Simulation summary

When PdCaPO6 (space group P312, No. 149) is calculated with r2SCAN meta-GGA, the ρ is 4.425 g/cm3, the mean distance to the closest neighbouring atom is 1.803 Å, the lattice constant a is 4.878 Å, the unit-cell parameter c is 4.981 Å and the ⟨d⟩ from the Ca site to its 6 NNs is 2.359 Å.